Compound; Symmetry; System; Method; Remark; Result
intact Si-Si bond near the interface of SiO2 atop strain-relaxed Si0.25Ge0.75(001); -; 0.7 Å into the Si0.25Ge0.75 from interface 2, at a site bonded to 2 Ge + 1 O + 1 Si; HSE06; one site in one model; "net spin moment, q = 0 0.00 μ_B; shortest distance across the site, Si-Si (charge state 0) 2.44 Å"
wurtzite AlN; P63mc; C on N's site next to Si on Al's site, charge +1, spin 1/2, about Cs symmetry, nucleus: Al with 4 N at 1.88 to 1.94 Å, 2.95 Å from the atom with the most spin; r2SCAN on HSE06 geometries; -; ∫(ρ↑ − ρ↓) dV over the atom's Voronoi cell -0.001 electrons
Pt adatom on single-layer 1T-PtSe2; -; -; transition-state theory on HSE06//r2SCAN+rVV10 with r2SCAN+rVV10's prefactor; the same calculation in r2SCAN+rVV10 missed its lab check on barriers; hop frequency per pathway in the easiest direction at 25 °C 3.3e+10 s⁻¹
an S vacancy near the interface of amorphous HfO2 on monolayer WS2; -; 1.5 Å into the monolayer WS2 from interface 1; HISS; "one site in one model; the same calculation in HSE06 missed its lab check"; defect level (0/-1) above the valence band edge of monolayer WS2 1.48 eV
hexagonal La2O3; P-3m1, no. 164; Zr-H pair (Zr_{La}–H_{i}), charge +1, spin 1/2, about C1 symmetry, nucleus: O with 1 Zr at 2.17 Å and 3 La at 2.48 to 2.57 Å, 2.52 Å from the atom with the most spin; HSE06; this charge is never the stable one; spin-up minus spin-down p occupation in the atom's PAW sphere 0.016 electrons
glassy ZrF4; -; reaction ZrBr* + F* + HBr(g) → ZrBr2* + HF(g) at a top Zr atom (originally bonded to 6 F), cell area 1.39 nm²; ωB97M-V//r2SCAN+rVV10; "not checked against measurements; one site of one small amorphous model"; reaction energy ΔE for taking up the ligand 0.68 eV
clean Si(001)-2×1, with its top two layers of Ge; -; band of the bend of GeH bonded to three Ge (2 modes per cell) at the reacting site after the step AsH3(g) → AsH2* + H* (at the two atoms of one dimer (bare Ge and bare Ge)), simulation cell of 2.4 nm²; rev-vdW-DF2; "not checked against measurements; the product may have lower forms"; per-cell infrared absorption intensity for light polarized normal to the surface 0.7 km/mol
beta-Ga2O3 (010) (clean surface); -; "surface Ga atom (bonded to 3 O, and to As of the adsorbate; level with the adsorbate-free surface's top heavy atom; one of 2 alike) beside reacted AsH3 (split into AsH2 (on Ga) and H (on O)), adsorbate coverage of 0.73 per nm²"; PBEsol ΔSCF on r2SCAN+rVV10 geometries; "its lab check passed, but had no case like this; the surface is metastable, as it has a lower form; other products may be lower"; ΔBE(Ga 2p3/2) vs. the substrate peak -0.18 eV
amorphous InGaZnO4 (cooled at 3 K/ps); -; "O atom (neighbours Zn at 1.99 Å (which has 4 O), In at 2.04 Å (4 O), In at 2.10 Å (5 O); 2.31 Å from the defect) at an O vacancy (charge +2; the missing O was bonded to 2 In, 1 Ga and 1 Zn; nearest metals In at 2.3 Å, Zn at 2.4 Å, In at 2.4 Å, Ga at 2.7 Å and Zn at 3.2 Å), 1 eV broadening, energy scale calibrated to ZnO's measured peak"; LAK with a full core hole on r2SCAN geometries; "such values missed their lab check; a learned potential made the glass"; energy of the 5th of 5 peaks in the oxygen K-edge X-ray absorption spectrum 543.3 eV
hexagonal BN; -; N-on-B antisite defect (N_{B}), spin-polarized, total moment 0 μB at charge state 0 and 1 μB at charge state -1; DD-r2SCAN + one-dimensional multiphonon theory with HSE06 coupling; "a lower electronic state was found; the same atoms are lower as another defect; one vibration describes it poorly; from an extrapolated curve; such values missed their lab check badly, and real capture can be far faster"; direct multiphonon electron capture cross-section at 300 K, charge state 0 8.3e-20 cm²
amorphous indium gallium zinc oxide with an atomic ratio of In:Ga:Zn = 1:4:1; -; "O atom (bonded to 3 Ga; 2.85 Å from the defect) at an O vacancy (charge +2; the missing O was bonded to 3 Ga; nearest metals Ga at 2.4 Å, Ga at 2.8 Å, Ga at 2.9 Å, Ga at 3.2 Å and Ga at 3.3 Å)"; LAK on r2SCAN geometries; "such values missed their lab check; a learned potential made the glass; includes a lasting rearrangement of the glass"; ¹⁷O C_Q 4.47 MHz
pristine (0001) facet of Re; -; ordered monolayer of the thiol C8H18S (R-SH → RS* + ½ H2, R = octyl), molecular coverage 3.81 nm⁻², 1 per periodic cell; r2SCAN+rVV10 on rev-vdW-DF2 geometries; not checked against measurements; "per-molecule reaction energy ΔEr (from the uncoated surface and gaseous reactant, ΔEr < 0 favorable) -2.93 eV; substrate work function before coating 5.19 eV"
the gas-phase dissociation MgCp(CF3) → MgCp + CF3; -; -; ωB97M-V//ωB97X-D3(BJ); not checked against measurements; bond strength (BDE, 0 K) 3.14 eV
elementary step CH3C(O)CC(CH3)O* → CH3CCC(CH3)O* + O* on RhAl(110) (Al/Rh termination) precovered with 5.9 O nm⁻²; -; A = 1.01 nm²; r2SCAN+rVV10//rev-vdW-DF2; "the same calculation in rev-vdW-DF2 missed its lab check on clean surfaces' barriers; the surface itself rearranges"; "activation barrier relative to the adsorbed reactant 0.59 eV; reverse activation energy relative to the separately adsorbed products 1.39 eV; ΔETS relative to the clean surface (gas-phase reference for both) -0.12 eV"
(0001) face of beta-Si3N4 bearing 6.0 OH and 6.0 NH species per square nanometre; -; "C atom (in C12H33HfN4; bonded to 3 H and N; C-N 1.45 Å; one of 3 alike) of reacted Hf(NEtMe)4 (turned into C12H33HfN4 (with H from the slab, on O)), adsorbate coverage of 0.67 per nm²"; r2SCAN+rVV10; "the surface is metastable, as it has a lower form; other products may be lower"; "min. C-H bond distance 1.09 angstrom; largest bond length d(C–H) 1.10 angstrom; height relative to the topmost heavy atom of the surface before adsorption 5.1 angstrom"
interstitial O near the interface of Al2O3 on GaN(0001); -; 0.2 Å into the amorphous Al2O3 from interface 2, the N face, (000-1), of GaN against Al2O3, bonded to 3 Al at charge 0, bonded to 4 Al at charge -2, Fermi level at the VBM of GaN, against O2 molecules; HISS; "one site in one model; the defect moves or rebonds away from this site; not checked against measurements"; defect formation energy in charge state 0 -0.41 eV